DFT results

| crystal | symmetry | case | theory | remark | result |
|---|---|---|---|---|---|
| a shorted capacitor of polar (Pca21) Hf0.5Zr0.5O2 (001) between Ta-ended TaN(111) electrodes | - | 8 cation planes thick, ordered alloy, rock-salt TaN strained to fit the film, abrupt single-domain model, polarization counted from cubic fluorite, with 1/2 O added and 1/2 H added for each outermost cation at its top interface, polarized toward the top interface | RPBE on r2SCAN+rVV10 geometries | not checked against measurements; an electrode reconstructed | out-of-plane E-field in the film (negative if depolarizing) 1.8 MV/cm |
| reaction Ir(EtCp)(cod)* + O* → Ir(cyclo[C(CHCH3)CHCHCHCH])(cod)* + OH* on Ir(211) precovered with 7.7 O per nm² | - | 1.82 nm² cell, cod: 1,5-cyclooctadiene | rev-vdW-DF2 | this method missed its lab check on clean surfaces' barriers | reaction barrier referenced to the separately adsorbed reactants 0.80 eV |
| clean (111) surface of Al | - | reaction AlHMe2 → AlMe2* + H* (dissociative adsorption), 1.10 nm² cell | r2SCAN+rVV10 | - | R(Al-H) in the transition-state geometry, bond broken 2.83 Å; lower bound on the size of the imaginary frequency along the reaction coordinate at the TS 315 cm⁻¹ |
| heavily doped CdTe (F-43m) with 3.12% substitution of Te by As ([As] = 4.5×10²⁰ cm⁻³) | - | periodic array of neutral dopants, at the undoped r2SCAN+rVV10 lattice, no spin-orbit coupling | r²SCAN | the same calculation in HSE06 missed its lab check | shift of the absorption onset to higher energy on adding as many holes to the rigid bands of the undoped host 0.247 eV; rigid-band m*_opt of the dopant-free host at matched hole concentration 0.614 mₑ; unscreened intraband plasma energy ħω_p of the dopant-free host with the Fermi level rigidly shifted to the same hole density 1.01 eV |
| β-Ga2O3 | C2/m | Be on Ga's site next to Li on Ga's site, charge 0, spin 1/2, on the Ga site with 4 O at a mean 1.84 Å and the Ga site with 4 O at a mean 1.84 Å, about C1 symmetry, nucleus: Ga with 6 O at 1.94 to 2.08 Å, 1.96 Å from the atom with the most spin | DD-PBE0 on HSE06 geometries | - | ⁶⁹Ga nuclear quadrupole coupling eQV_zz/h 11.1 MHz; Voronoi spin population of the atom -0.005 electrons |
| Mn-doped Ge (Fd-3m, 6.8×10²⁰ cm⁻³, 1.56 at.% substitutional Mn) | - | periodic array of neutral dopants, at the undoped r2SCAN lattice, no spin-orbit coupling, conduction band edge taken at L | r²SCAN | not checked against measurements; its carriers are neither clearly free nor bound | ΔEC on doping (host-core aligned) 0.087 eV; Bloch spectral weight of the CB edge 87 %; Mn character of the CBM 1.2 %; conduction-band-edge spin splitting ΔEc (minority − majority) -0.019 eV |
| o-hafnia | #29 | pair made of F at the O position and Sc at the Hf position, charge +1, spin 1/2, on the O site with 3 Hf at a mean 2.10 Å, about C1 symmetry, nucleus: O with 4 Hf at 2.14 to 2.24 Å, 2.69 Å from the atom with the most spin | HSE06 | a lower, rearranged state exists; the electron may be partly the host's own | isotropic ¹⁷O hyperfine constant A_iso -3.51 MHz; ¹⁷O dipolar hyperfine coupling T (A∥ = a_iso + 2T) -4.61 MHz; eQV_zz/h at the ¹⁷O nucleus -1.77 MHz; ηQ 0.37; Voronoi spin population of the atom 0.023 electrons; s contribution to the site's PAW-sphere spin magnetisation 0.001 electrons |
| H-passivated InN(000-1), except at the reaction site | - | reaction C2H5* + H* → C2H6(g) (recombinative desorption) at two neighbouring top atoms (N-C2H5 and N-H), H on three top atoms in four, 1.30 nm² cell | RPBE//r2SCAN+rVV10 | not checked against measurements | net reaction energy to the desorbed, separated products 3.06 eV |
| hexagonal gallium(III) nitride | #186 | (10-10) cleavage through a layer of substitutional In on Ga sites, wurtzite structure, 1.51 In per nm² or 1 per 4 primitive cells of the plane, neutral cell, cut between atomic planes 1.84 Å apart, with Ga and N outermost on both sides | r²SCAN | - | decohesion energy without relaxation at a separation of 0.25 Å beyond the equilibrium interplanar spacing 0.485 J m⁻²; decohesion energy without relaxation at a separation of 0.45 Å beyond the equilibrium interplanar spacing 1.179 J m⁻²; decohesion energy without relaxation at a separation of 0.65 Å beyond the equilibrium interplanar spacing 1.892 J m⁻²; decohesion energy without relaxation at a separation of 0.9 Å beyond the equilibrium interplanar spacing 2.669 J m⁻²; decohesion energy without relaxation at a separation of 1.4 Å beyond the equilibrium interplanar spacing 3.699 J m⁻²; decohesion energy without relaxation at a separation of 2.2 Å beyond the equilibrium interplanar spacing 4.364 J m⁻² |
| rock-salt MgO with 1 Zr on Mg sites and 1 Mg vacancy in a 16-formula-unit supercell | - | lowest arrangement found, stress-free, space group I4/mmm | r2SCAN+rVV10 | not checked against measurements | ECN of Zr 6; maximum displacement d_max of Zr from its ideal site 0.00 Å; maximum displacement d_max of O from its ideal site 0.13 Å |
| HZO | #7 | pair made of an O vacancy and a Zr vacancy, on the O site with 1 Hf + 2 Zr neighbours at a mean 2.11 Å, net spin 0 μB at charge -2 and 1 μB at charge -3 | HISS | such barriers missed their lab check, and real ones can be far lower | classical barrier for electron capture at charge state -2 (configuration-coordinate diagram) 0.04 eV; Marcus barrier for conduction-band electron capture by the -2 charge state 0.04 eV |
| non-crystalline In-Zn oxide of metal composition In:Zn = 1:3 | - | O atom (bonded to 1 In and 2 Zn; 2.76 Å from the defect) at interstitial H (charge +1; as a hydroxyl; nearest metals Zn at 2.3 Å, Zn at 2.5 Å, In at 2.8 Å, In at 2.8 Å and In at 3.0 Å) | HSE06 on r2SCAN geometries | such values missed their lab check; a learned potential made the glass; includes a lasting rearrangement of the glass | C_Q(¹⁷O) 4.52 MHz |
| monoclinic Hf0.5Zr0.5O2, space group P21/c, doped with calcium (6.25% of cation sites) and containing 3.12% compensating oxygen vacancies | - | clamped to the polar phase's (001) plane at -2% biaxial strain, in its own lowest orientation, one quasi-random Hf15Zr15Ca2O62 cell | PBEsol | not checked against measurements | film energy relative to the polar orthorhombic phase (Pca2_1) film -26.0 meV per formula unit |
| the reaction H2O* → OH* + H* on Ru(0001) precovered with 1.3 dmbd per nm² | - | 1.59 nm² cell, dmbd: 2,3-dimethylbutadiene | harmonic transition-state theory on rev-vdW-DF2 | this method missed its lab check on clean surfaces' barriers | log10 of the forward rate constant in s⁻¹ at 200 °C 7.3; log10 of the forward rate constant in s⁻¹ at 300 °C 8.3; log10 of the forward rate constant in s⁻¹ at 400 °C 8.9; 300 °C reverse rate constant per site at unit coverages, log10(k/s⁻¹) 4.2 |
| wet-chemical step in which aqueous HF2⁻ breaks the Si-Br bond on post-halogen-etch silicon (modeled as the cluster Si(SiH3)3-Br) | - | 1 further explicit water, etchant at 1 mol/L, associative path | ωB97M-V/C-PCM//B3LYP-D4 | this method missed its lab check; rough, as its top isn't a saddle; with so few waters the barrier may be far off | activation free energy at 25 °C (largest rise from the reactants or any earlier minimum) 31.7 kJ/mol; log₁₀(k_TST/s⁻¹) per bond (25 °C, [etchant] = 1 M) 7.2 |
| interstitial B beneath the Ni-terminated (100) surface of δ-Ni2Si | - | axes b < a < c, 1.9 B atoms/nm², most stable site 2.15 to 4.3 Å deep | BEEF-vdW on rescaled rev-vdW-DF2 geometries | the same calculation in rev-vdW-DF2 missed its lab check on pure metals; the clean slab may be magnetic; a host atom moved far off its site; metastable, as a structure with a displaced host atom lies lower | absorption energy of B relative to BH3(g) − 3/2 H2(g) (negative = exothermic) 0.83 eV |